| Crystal | Space group | Case | Functional | Shortest distance from Ta to the nearest Ta [Å] | Shortest distance from Ta to the nearest Rh [Å] | Shortest distance from Rh to the nearest Rh [Å] |
|---|---|---|---|---|---|---|
| Rh | Fm-3m | randomly placed Ta atoms on Rh sites, 12.0 per 100 lattice sites | DFT (PBEsol) | 2.76 | 2.54 | 2.60 |